Computed values

* gaseous InMe(NCO), name: (isocyanato)(methyl)indium: binary-encounter-Bethe (BEB) theory on G0W0 levels//ωB97X-D3(BJ) (remark: not checked against measurements) peak position of the electron-impact ionization cross section 81 eV
* gaseous AsO(OH)2, name: dihydroxooxoarsenic: binary-encounter-Bethe (BEB) theory on G0W0 levels//ωB97X-D3(BJ) (remark: not checked against measurements) peak position of the electron-impact ionization cross section 88 eV
* gaseous In(tBu)3, name: tris(tert-butyl)indium: binary-encounter-Bethe (BEB) theory on G0W0 levels//ωB97X-D3(BJ) (remark: not checked against measurements) peak position of the electron-impact ionization cross section 72 eV
* gaseous CF3OCF=CF2, name: perfluoro(methyl vinyl ether): binary-encounter-Bethe (BEB) theory on G0W0 levels//ωB97X-D3(BJ) (remark: not checked against measurements) peak position of the electron-impact ionization cross section 115 eV
* gaseous P2, name: diphosphorus: binary-encounter-Bethe (BEB) theory on G0W0 levels//ωB97X-D3(BJ) (remark: not checked against measurements) peak position of the electron-impact ionization cross section 54 eV
* gaseous InF3(NHMe2), name: (dimethylamine)trifluoroindium: binary-encounter-Bethe (BEB) theory on G0W0 levels//ωB97X-D3(BJ) (remark: not checked against measurements) peak position of the electron-impact ionization cross section 98 eV
* gaseous AsS, name: arsenic monosulfide: binary-encounter-Bethe (BEB) theory on G0W0 levels//ωB97X-D3(BJ) (remark: not checked against measurements) peak position of the electron-impact ionization cross section 54 eV
* gaseous BiCl2, name: bismuth dichloride: binary-encounter-Bethe (BEB) theory on G0W0 levels//ωB97X-D3(BJ) (remark: not checked against measurements) peak position of the electron-impact ionization cross section 60 eV